First-principles data

diamond cubic Si (Fd-3m), Ga on Si's site next to interstitial C, charge -1, atom: Si with 1 C at 1.81 Å, 3 Si at 2.33 to 2.47 Å and 1 Ga at 2.60 Å, 1.8 Å from the defect; r2SCAN ΔSCF (remark: such values missed their lab check; one k-point can split like atoms by about 0.3 eV; the frozen core may make Si's shifts 10 to 20% too large); Si 2p XPS chemical shift relative to the defect-free host: -0.18 eV; Si 2p initial-state CLS vs. defect-free bulk: -0.22 eV; screening contribution to the Si 2p binding-energy shift with respect to the pristine crystal: 0.04 eV
CH3C adsorbed on Ir(111), A = 1.03 nm²; rev-vdW-DF2 (remark: a forced packing, past saturation); Φ at 10.7 adsorbates per nm²: 3.07 eV; mean net charge per adsorbate from Bader analysis, coverage 10.7 per nm²: -0.28 e; Φ at 11.6 adsorbates per nm²: 2.93 eV; mean net charge per adsorbate from Bader analysis, coverage 11.6 per nm²: -0.29 e
tungsten ad-atom on a free-standing single sheet of hexagonal BN; dielectric-dependent range-separated hybrid r2SCAN; charge state with the lowest formation energy at midgap EF: 0.00 e; highest accessible stable charge state q: 1 e; lower end of the range of stable charges: -1 e
wurtzite zinc oxide, O_i center, charge +1, spin 1/2, about C1 symmetry, nucleus: O with 4 Zn at 1.93 to 1.99 Å, 2.7 Å from the atom with the most spin; r2SCAN on HSE06 geometries (remark: in a test radical the isotropic part was over 25% off the all-electron value); ¹⁷O A_iso: -4.69 MHz; uniaxial hyperfine constant b of the oxygen-17 nucleus (A∥ = a + 2b): -3.89 MHz
gas-phase dissociative ionization e⁻ + SnCpMe3 → SnCpMe2⁺ + CH3 + 2 e⁻; B2GP-PLYP-D3(BJ)//ωB97X-D3(BJ) (remark: not checked against measurements); 0 K thermochemical threshold energy: 8.70 eV
gas-phase reaction MoOF4 + HOSiH2OSiH2OH → Mo(OSiH2OSiH2OH)(OH)F4, second reactant: a molecular model of a pair of neighbouring silanols; surface modeled: silica; transition-state theory with Eckart tunneling on PBE0-D3(BJ)//ωB97X-D3(BJ) (ωB97X-V for some structures) (remark: not checked against measurements; a proton relay through the neighboring OH wasn't searched, and can be far lower); base-10 logarithm of the limiting high-pressure rate constant k∞ in cm³ molecule⁻¹ s⁻¹ at 100 °C: -25.7; base-10 logarithm of the limiting high-pressure rate constant k∞ in cm³ molecule⁻¹ s⁻¹ at 200 °C: -23.7; base-10 logarithm of the limiting high-pressure rate constant k∞ in cm³ molecule⁻¹ s⁻¹ at 300 °C: -22.3; base-10 logarithm of the limiting high-pressure rate constant k∞ in cm³ molecule⁻¹ s⁻¹ at 400 °C: -21.3
zinc-blende SiGe, F_i center, ordered alloy, charge state +1; DFT (r2SCAN) (remark: such values missed their lab check; metastable, as the same atoms form a lower defect; one k-point can split like atoms by about 0.3 eV; the frozen core may make Si's shifts 10 to 20% too large); Si 2p binding energy shift relative to defect-free bulk in the initial-state approximation (single atom 1.7 Å from the defect centre): 1.13 eV; Si 2p core-electron binding energy shift ΔCEBE referenced to defect-free bulk (initial-state model, mean of 2 atoms at a distance of 3.2 Å from the defect centre): 0.30 eV; Si 2p binding energy shift relative to defect-free bulk in the initial-state approximation (single atom 3.3 Å from the defect centre): 0.32 eV; Si 2p core-electron binding energy shift ΔCEBE referenced to defect-free bulk (initial-state model, mean of 2 atoms at a distance of 4.0 Å from the defect centre): 0.29 eV; Si 2p core-electron binding energy shift ΔCEBE referenced to defect-free bulk (initial-state model, mean of 2 atoms at a distance of 4.1 Å from the defect centre): 0.29 eV
V2CAs (P63/mmc, no. 194), crystal structure from r2SCAN; LAK + Boltzmann transport with a constant mean free path (remark: not checked against measurements); three-axis average of the transverse orbital MR at a field-mean free path product of 100 T nm: 0.69 %; three-axis average of the transverse orbital MR at a field-mean free path product of 1000 T nm: 24 %; orbital Δρ/ρ (B ∥ I, three-axis average, Bℓ = 100 T nm): 0.31 %; orbital Δρ/ρ (B ∥ I, three-axis average, Bℓ = 1000 T nm): 11 %
monoclinic zirconia, C_Zr center, neutral, C relaxed off-center, resembling a vacancy-interstitial pair; DFT-PBEsol; on-site force constant of C along the softest direction: 21.6 eV/Å²; intermediate principal value of the onsite force-constant tensor Φii of the carbon atom: 61.0 eV/Å²; C self-force constant along the stiffest principal axis: 75.1 eV/Å²
neon–yttrium neutral-atom pair in isolation, lowest state found, referenced to the free atoms; scalar-relativistic r2SCAN (remark: not checked against measurements); interaction energy at a separation of 1.1 Å: 45.68 eV; interaction energy at a separation of 1.2 Å: 30.94 eV; interaction energy at a separation of 1.3 Å: 20.81 eV; interaction energy at a separation of 1.4 Å: 13.85 eV; interaction energy at a separation of 1.5 Å: 9.137 eV; interaction energy at a separation of 1.6 Å: 5.996 eV
CCCCC* → CCCC* + C* on Si-terminated TaSi2(10-12); optB88-vdW//rev-vdW-DF2 (remark: the same calculation in rev-vdW-DF2 missed its lab check; the surface itself rearranges); activation barrier relative to the adsorbed reactant: 1.26 eV
gaseous BCl2(O2CH), name: dichloro(formato)borane; ωB97X-D3(BJ); B–Cl interatomic distance (central atom to ligand): 1.745 Å; shortest B–O bond length (central atom to ligand): 1.368 Å; longest B(center)–O(ligand) distance: 2.924 Å; angle subtended at B by two Cl atoms: 120 °; smallest Cl–B–O valence angle: 81 °; max. bond angle Cl-B-O: 150 °
fluorinated β-Ga2O3(010) with 11.6×10¹⁴ F/cm², reaction Ga* + 3 F* + 3 HI(g) → Ga vacancy + GaI3(g) + 3 HF(g) at a top Ga atom (originally bonded to 3 F and 2 O), cell area 1.37 nm²; ωB97M-V//r2SCAN+rVV10 (remark: r2SCAN+rVV10 missed its lab check on which materials etch; the surface is metastable, as it has a lower form); ΔE_rxn per atom removed (overall reaction): 3.19 eV
a-HfO2 slab with 6.7 surface OH per nm², H2O adsorbed on a full inhibitor layer of ethanol (bound by EtOH + OH* → C2H5O* + H2O; 5.9 per nm²), supercell area of 1.19 nm²; transition-state theory on optB88-vdW//r2SCAN+rVV10 (remark: r2SCAN+rVV10 missed its lab check on layers' densities and losses; one patch of a glass that a learned potential made; the reference surface relaxed to a lower form); Arrhenius parameter Ea of molecular desorption at 250 °C: 0.96 eV; base-10 logarithm of the rate constant for desorption of the intact molecule in s⁻¹ at 150 °C: 5.1; base-10 logarithm of the rate constant for desorption of the intact molecule in s⁻¹ at 250 °C: 7.3; base-10 logarithm of the rate constant for desorption of the intact molecule in s⁻¹ at 350 °C: 8.8; base-10 logarithm of the rate constant for desorption of the intact molecule in s⁻¹ at 450 °C: 9.8
4H-silicon carbide, Au_Si center, Si_h site, net magnetic moment 2 μB when the charge is +1 and 3 μB when it is 0; HISS; ΔQ in the one-dimensional configuration coordinate diagram (+1/0): 0.69 amu^½ Å; max. atomic displacement, +1/0: 0.06 Å
Ta replacing one Ni atom in the topmost atomic layer of the Ni-terminated (100) surface of δ-Ni2Si, indexed with b < a < c; r2SCAN+rVV10 on rescaled rev-vdW-DF2 geometries (remark: the same calculation in rev-vdW-DF2 missed its lab check on pure metals; run without spin, though it may be magnetic; reference state: run without spin, though it may be magnetic); segregation energy E_seg with respect to the same type of site at a depth of 4.4 Å (negative if this site is favoured): 0.32 eV
antipolar orthorhombic Pbca Hf0.5Zr0.5O2 with a titanium cation fraction of 6.25%, εxx = εyy = -1% referred to the polar phase's (001) plane, this phase's own lowest-energy orientation, one SQS realization, Hf15Zr15Ti2O64; HSE06 on r2SCAN+rVV10 geometries (remark: not checked against measurements); HOMO offset relative to the polar Pca2_1 film, with levels aligned at the anions: -0.13 eV; conduction-band-minimum shift from the polar Pca21 film's value, anion-aligned: -0.13 eV
the gas-phase ion-pair formation e⁻ + InH2(NiPr2) → InH2⁻ + NiPr2⁺ (rearranged) + e⁻; PBE0-D3(BJ)//ωB97X-D3(BJ) (remark: not checked against measurements); 0 K thermochemical threshold energy: 6.37 eV
a-In–Ga–Zn–O with cation ratio In:Ga:Zn = 4:2:3, O atom (bonded to 2 In and 1 Zn at 1.94 to 2.06 Å), undefected host, quenched structure no. 5; DFT (r2SCAN) (remark: such values missed their lab check; a learned potential made the glass; the sign means little, as η is near 1); ¹⁷O quadrupole coupling C_Q (eQV_zz/h): -5.43 MHz; electric field gradient asymmetry parameter: 0.92
niobium–gold neutral-atom pair in isolation, lowest state found, referenced to the free atoms; scalar-relativistic r2SCAN (remark: not checked against measurements); interaction energy at a separation of 0.8 Å: 693.8 eV; interaction energy at a separation of 0.9 Å: 416.7 eV; interaction energy at a separation of 1 Å: 255.0 eV; interaction energy at a separation of 1.1 Å: 158.8 eV; interaction energy at a separation of 1.2 Å: 100.1 eV; interaction energy at a separation of 1.3 Å: 63.52 eV
dissociation of adsorbed MoO2Br2 into adsorbed MoOBr2 and O on O-precovered Mo(110) (8.0 O atoms per nm²), A = 1.12 nm²; r2SCAN+rVV10//rev-vdW-DF2 (remark: this method puts whole depositions too far uphill; the layer rearranges into a higher form than its reference, and a lower one may exist; it may split as it lands); energy change of the surface reaction, each species adsorbed on its own: 0.08 eV
Cu (copper) (Fm-3m, no. 225), P_i center; DFT (r2SCAN) (remark: not checked against measurements; a host atom left its site as it relaxed; may not be converged with the cell's size); formation energy relative to the most stable P site: 2.27 eV
reduction half-reaction [FeF2(H2O)4]⁺ + e⁻ → [FeF2(H2O)4] in water; ωB97M-V/C-PCM//B3LYP-D4 with no outer waters and a literature proton hydration energy (remark: the same calculation in ωB97M-V/SMD missed its lab check); standard redox potential (vs. SHE): 1.00 V
Ti at the Σ3 (111)[1-10] symmetric tilt grain boundary in bcc W, substituting on the most compressed W site, one solute atom per 0.70 nm²; DFT (r2SCAN) (remark: this method missed its lab check); ΔE_seg (bulk W substitutional reference, negative = exothermic segregation): 0.65 eV